O vacancy with added Cl near the interface of orthorhombic Hf0.5Zr0.5O2(100) on amorphous SiO2, d = 0.3 Å from interface 1, in the o-Hf0.5Zr0.5O2 region
functional: TASK
remark: one site in one model; includes a wider rearrangement of the stack; the same calculation in HSE06 missed its lab check
trap level Et(+3/+1) referenced to EV of orthorhombic Hf0.5Zr0.5O2: 0.13 eV
trap level Et(+1/-1) referenced to EV of orthorhombic Hf0.5Zr0.5O2: 4.22 eV

the gas-phase dissociation SeHCl⁺ → SeH + Cl⁺
functional: ωB97M-V//ωB97X-D3(BJ)
remark: not checked against measurements
dissociation energy (T = 0 K): 6.04 eV

Si-terminated C49-TiSi2(021) slab (cell edges a < c < b) with adsorbed SiCl3I
functional: rev-vdW-DF2
remark: this method missed its lab check
ΔE_ads (negative for stable adsorption): -0.43 eV
formation energy (gas-phase reference states: HCl, SiH4, HI, H2): -3.43 eV

acac adsorbed on Al/Ni-terminated NiAl(110) precovered with 6.4 O per nm², 0.94 nm² cell, acac: acetylacetonate
functional: r2SCAN+rVV10//rev-vdW-DF2
remark: the same calculation in rev-vdW-DF2 missed its lab check on clean surfaces; the search may have missed a lower arrangement of the layer
ΔE_form with CH4, H2O and H2 gases as the energy reference: 4.19 eV
ΔΔE_ads vs. clean surface (positive = weaker binding): -0.43 eV

the gas-phase reaction TiCp(NMe2)3 + HF → TiCpF(NMe2)2 + HNMe2
functional: CCSD(T)//PBE0-D3(BJ)
remark: not checked against measurements
reaction enthalpy at 298 K: -95.2 kJ mol⁻¹

silicon, Mg at an interstitial site, spin state with total moment 1 μB for defect charge +1 and 0 μB for defect charge 0
functional: HISS
remark: depends on the cell's size
generalised configuration coordinate offset ΔQ between the +1 and 0 charge states: 0.15 amu^½ Å
largest atom displacement on changing charge state, +1/0: 0.00 angstrom

polar orthorhombic hafnium dioxide in Pca2_1, #29, substitutional Lu impurity at the Hf site, spin state with total moment 2 μB for defect charge +1 and 1 μB for defect charge 0
functional: HSE06
remark: the same atoms are lower as another defect; the carrier changes its orbital on the way; from an extrapolated curve; such barriers missed their lab check, and real ones can be far lower
Eb,p (classical, CC diagram, q = 0 before capture): 0.08 eV
Marcus hole-capture barrier, q = 0: 0.10 eV

one Rh atom on free-standing pristine graphene, at 2% biaxial tension
functional: HSE06+rVV10 on r2SCAN+rVV10 geometries
remark: the same calculation in r2SCAN+rVV10 missed its lab check
E_sheet + E_free atom − E_sheet+atom at the most stable site: 1.47 eV
transition-state energy for penetration relative to the free atom: 7.19 eV

gas-phase dissociative ionization e⁻ + ZrCpF → ZrF⁺ + Cp + 2 e⁻
functional: r2SCAN-D4//ωB97X-D3(BJ)
remark: not checked against measurements
thermodynamic threshold (T = 0 K): 11.31 eV

elementary step CHNH* + * → CH* + NH* on Al-terminated RuAl(100)
functional: harmonic transition-state theory on RPBE//rev-vdW-DF2
log10 of the forward rate constant in s⁻¹ at 200 °C: -2.2
log10 of the forward rate constant in s⁻¹ at 300 °C: 0.5
log10 of the forward rate constant in s⁻¹ at 400 °C: 2.4
log10 of the site-normalized backward rate constant in s⁻¹ at unit coverages, 300 °C: 5.0

wurtzite BeO with Zn on 50% of the cation sites, stress-free, one quasi-random Be24Zn24O48 cell, single domain
functional: r2SCAN
remark: not checked against measurements
piezoelectric tensor component e33: 1.08 C m⁻²
piezoelectric tensor component e31: -0.42 C m⁻²
piezoelectric tensor component e15: -0.25 C m⁻²
e31,f: -0.83 C m⁻²

gaseous HOF⁺, doublet, cation of: hypofluorous acid
functional: ωB97X-D3(BJ)
zero-point vibrational energy: 0.370 eV

gaseous tfac, name: the neutral radical of the trifluoroacetylacetonato ligand
functional: PBE0-D3(BJ)//ωB97X-D3(BJ)
remark: this method's mean absolute error is over its lab check's limit
electron affinity E(optimized neutral) − E(optimized anion): 3.40 eV

aqueous-phase silicon–nitrogen bond scission by HF2⁻ in silicon oxynitride modeled as the Si(OSiH3)3-NHSiH3 cluster, 3 additional explicit water molecules, 1 M etchant, associative mechanism
functional: ωB97M-V/C-PCM//B3LYP-D4
remark: this method missed its lab check; ωB97M-V's Si-N barriers are far below those from measured etch rates
Gibbs free energy barrier at 25 °C (largest rise from the reactants or any preceding minimum): 55.8 kJ mol⁻¹
log10 of the Eyring rate constant per bond (s⁻¹) at 25 °C and 1 M etchant: 3.0

methylated amorphous SiO2 (a model of SiOCH), with 2.8 Si-CH3 and 1.4 OH per nm², carrying the product of O-H* + MoF6 → O-MoF5* + HF, H2 adsorbed, 1.45 nm² cell
functional: transition-state theory on ωB97M-V//r2SCAN+rVV10
remark: not checked against measurements; one patch of a glass that a learned potential made; the slab may have a lower form
Ea(molecular desorption, 250 °C) in the Arrhenius rate law: 0.01 eV
log10 of the rate constant for non-dissociative desorption in s⁻¹ at 150 °C: 12.2
log10 of the rate constant for non-dissociative desorption in s⁻¹ at 250 °C: 12.2
log10 of the rate constant for non-dissociative desorption in s⁻¹ at 350 °C: 12.2
log10 of the rate constant for non-dissociative desorption in s⁻¹ at 450 °C: 12.2

CH3CNCH2* → CH2CNCH2* + H* on Ni/Si-terminated NiSi(111)
functional: rev-vdW-DF2
remark: not checked against measurements; the surface itself rearranges
reaction energy E_rxn, non-interacting separate adsorbates: -0.11 eV

monoclinic ZrO2, space group P21/c, with Ce substituted on 6.25% of the cation sublattice, on a (111) polar-phase template at +3% epitaxial strain, in its own energetically favored orientation, one Zr30Ce2O64 quasirandom configuration
functional: r2SCAN+rVV10
density (ρ): 6.013 g/cm³
effective polar optical phonon frequency: 326 cm-1

wz-AlN with a cation-site Sc concentration of 50%, ε = -3% (biaxial), (0001) film, Al24Sc24N48 SQS supercell, collective wurtzite-to-wurtzite inversion via the layered-hexagonal geometry
functional: r2SCAN
remark: the same calculation in r2SCAN+rVV10 missed its lab check; real films switch at far lower fields
intrinsic coercive field from max. dE/dP along the path, forward switching: 24.6 MV/cm
intrinsic switching field from the maximum slope of the energy path, backward: 24.1 MV/cm

bare Cu(111) versus amorphous Si3N4 with 4.3 NH2 and 4.3 NH per nm², initial uptake of tetrakis(tert-butoxo)hafnium after the inhibitor 3-hexyne (100 Pa; a layer with a one-molecule gap in each cell wherever it stays), under 10 Pa of precursor
functional: transition-state theory on optB88-vdW//r2SCAN+rVV10 (no better than guessing on published processes)
remark: r2SCAN+rVV10 missed its lab check on sticking probabilities; first steps on ideal surfaces, not a film's selectivity; one patch of a glass that a learned potential made; the slab has a lower form; this approach missed its lab check on selectivity; uptake on Cu(111) is rough
log10 of the relative uptake rate on Cu(111) versus Si3N4 at 150 °C: -0.5

Al6Re in Cmcm, #63, (010)-oriented single crystal, current in the (010) plane at 90° to [100], completely diffuse boundary scattering at the surfaces
functional: r2SCAN + a Boltzmann size-effect model
remark: not checked against measurements; its bulk resistivity comes from a calculation that missed its lab check
square-wire resistivity at 295 K and 5 nm linewidth: 82.6 uOhm cm
square-wire resistivity at 295 K and 10 nm linewidth: 62.4 uOhm cm
square-wire resistivity at 295 K and 20 nm linewidth: 52.0 uOhm cm

amorphous GaZnO_x (Ga/Zn = 5/1), H atom (of a hydroxyl; nearest O at 0.972 and 2.19 Å; its O has Ga at 1.86 Å (which has 4 O), Zn at 2.15 Å (4 O)) at interstitial H (charge -1; as a hydroxyl; nearest metals Ga at 2.3 Å, Zn at 2.8 Å, Ga at 3.0 Å, Ga at 3.1 Å and Ga at 3.1 Å)
functional: HSE06 on r2SCAN geometries
remark: such values missed their lab check, which had only other elements; a learned potential made the glass; metals trap two of the electrons, and in HSE06 such forms are almost never as stable as charge +1
C_Q (e²qQ/h) of ²H: 0.281 MHz
quadrupolar asymmetry: 0.06

non-crystalline Ga2O3, O atom (bonded to 3 Ga; 2.41 Å from the defect) at interstitial H (charge -1; as H on metal; nearest metals Ga at 1.6 Å, Ga at 1.9 Å, Ga at 2.8 Å, Ga at 2.9 Å and Ga at 2.9 Å)
functional: r2SCAN
remark: not checked against measurements; a learned potential made the glass; usually not the lowest form at this charge; without the cell's charged background, about 0.2 eV higher per unit of positive charge; with the core hole its sign may differ
initial-state O 1s core-level shift (CLS) from the mean O binding energy in the defect-free film: -0.27 eV
initial-state ΔBE(O 1s) vs. the same atom without the defect: 0.20 eV

an isolated pair of neutral Li and Bi atoms, lowest electronic state found, spin-unrestricted
functional: scalar-relativistic CCSD(T)
remark: unlike r2SCAN's
twice the total spin projection (2S_z) at 1.6 Å: 0.00

the reaction BC* → B* + C* on Rh(111)
functional: RPBE//rev-vdW-DF2
remark: not checked against measurements
reaction energy E_rxn, non-interacting separate adsorbates: -0.20 eV

the gas-phase dissociative ionization e⁻ + RhCp(C2H4) → Rh(C2H4) + Cp⁺ + 2 e⁻
functional: B2GP-PLYP-D3(BJ)//ωB97X-D3(BJ)
remark: not checked against measurements
thermodynamic threshold (T = 0 K): 11.68 eV

molecular H2 at an interstitial site in a-In-Zn-O (In:Zn atomic ratio 1:1), mean over sites next to voids
functional: r2SCAN
remark: a learned potential made the glass; not checked against measurements
smallest single-jump activation barrier for converting H2 into one metal-coordinated H and one OH (q = 0): 0.41 eV
lowest Em (single H2 hop, q = 0): 1.13 eV

Be-alloyed rock-salt MgO containing 2 Be in place of Mg per 16 formula units, one quasi-random cell, (001) film clamped to the lattice of NbN, space group P1, pseudocubic axes a ≤ b
functional: PBEsol on r2SCAN+rVV10 geometries
remark: not checked against measurements
average a-axis dynamical effective charge of beryllium: 1.81 e
average Born effective charge of Be along the b axis: 1.80 e
site-averaged BEC of Be along c: 1.88 e
average a-axis dynamical effective charge of magnesium: 2.01 e
average Born effective charge of Mg along the b axis: 2.00 e
site-averaged BEC of Mg along c: 1.94 e

wurtzite AlN with B on 16.7% of the cation sites, (0001) film at +2% biaxial strain, one quasi-random Al40B8N48 cell
functional: r2SCAN
remark: the same calculation in r2SCAN+rVV10 missed its lab check
kt²: 8.9 %

oxygen vacancy in 2:1:2 amorphous In-Ga-Zn oxide (In:Ga:Zn cation ratio), averaged over samples, Fermi level at EC, chemical potential from ½O2
functional: DD-PBE0
remark: a learned potential made the glass; not checked against measurements
ΔEf of the most stable configuration among the sites, q = +2: 2.46 eV
ΔEf of the most stable configuration among the sites, q = 0: 2.33 eV

gaseous LuBr3⁻, doublet, anion of: lutetium tribromide
functional: ωB97X-D3(BJ)
ω_harm (mode 1 of 6, numbered by increasing wavenumber): 42 cm-1
ω_harm (mode 2 of 6, numbered by increasing wavenumber): 44 cm-1
ω_harm (mode 3 of 6, numbered by increasing wavenumber): 46 cm-1
ω_harm (mode 4 of 6, numbered by increasing wavenumber): 191 cm-1
ω_harm (mode 5 of 6, numbered by increasing wavenumber): 218 cm-1
ω_harm (mode 6 of 6, numbered by increasing wavenumber): 218 cm-1

gas-phase reaction Hf(CH3O)3Cp + Si(OH)(CH3)(OSiH3)2 → Hf(OSi(CH3)(OSiH3)2)(CH3O)3 + CpH, second reactant: a molecular model of a silanol beside a methyl; surface modeled: a low-k organosilicate
functional: r2SCAN-D4//ωB97X-D3(BJ)
remark: not checked against measurements; another of the model's groups binds in the highest saddle, which may lie too low
ΔH‡ (298 K, singlet path, vs. separated reactants): 4.3 kJ mol⁻¹

gas-phase dissociation Ru(acac)2(CO)2 → Ru(acac)2(CO) + CO, acac: acetylacetonato
functional: PBE0-D3(BJ)//ωB97X-D3(BJ)
remark: not checked against measurements
bond dissociation energy at 0 K: 1.77 eV